Computed values

DFT-r2SCAN gives an O atom (bonded to 4 In at 2.07 to 2.34 Å) in non-crystalline In–Ga–Zn oxide with [In]:[Ga]:[Zn] = 5:1:3 (undefected host, quenched structure no. 5) (remark: such values missed their lab check; a learned potential made the glass) a ¹⁷O C_Q of 3.71 MHz and an EFG asymmetry parameter η of 0.44.
harmonic transition-state theory on optB88-vdW//rev-vdW-DF2 predicts that the dissociation of adsorbed CH<sub>3</sub>OH into adsorbed CH<sub>3</sub>O and H on Cl-precovered Mo(321) (7.2 Cl atoms per nm²) (surface cell area 1.11 nm²) (remark: the same calculation in rev-vdW-DF2 missed its lab check on clean surfaces' barriers; any barrier to entering the layer is left out) has a log10 of the reactive sticking coefficient at 300 °C, neglecting site blocking by the layer of 0.0.
r2SCAN+rVV10//rev-vdW-DF2 gives HF adsorbed on Al-terminated RuAl(100) precovered with 14.9 F per nm² (surface cell area 1.07 nm²) (remark: the same calculation in rev-vdW-DF2 missed its lab check on clean surfaces; the surface itself rearranges; an adsorbed state may be short-lived) a shift in adsorption energy vs. the clean surface (positive if weaker) of -0.03 eV.
r2SCAN molecular dynamics predicts that the recoil ejection of HfCl from the surface of reconstructed clean monoclinic HfO<sub>2</sub>(001) after O → 2 Cl replacement at a density of 2.8 per nm² (one trajectory at a recoil energy of 17.78 eV, collective outward-normal kick to HfCl including bridging ligands, 4 Hf-O, 1 Hf-Cl and 1 Cl-Hf surface bonds, Hf 3.39 Å below the highest atom, 1.06 nm² cell, 0 K, departing species defined as the kicked atoms and any ligands hanging on them, excluding any that split off) (remark: may be off, as the trajectory didn't conserve energy well) has a total on-site magnetic moment of the departing fragment's atoms at 14.46 fs of 0.00 Bohr magnetons, a total on-site magnetic moment of the departing fragment's atoms at 27.07 fs of 0.00 Bohr magnetons, a total on-site magnetic moment of the departing fragment's atoms at 44.39 fs of 0.00 Bohr magnetons, a total on-site magnetic moment of the departing fragment's atoms at 65.39 fs of 0.00 Bohr magnetons, a total on-site magnetic moment of the departing fragment's atoms at 86.39 fs of 0.00 Bohr magnetons and a total on-site magnetic moment of the departing fragment's atoms at 112.9 fs of 0.00 Bohr magnetons.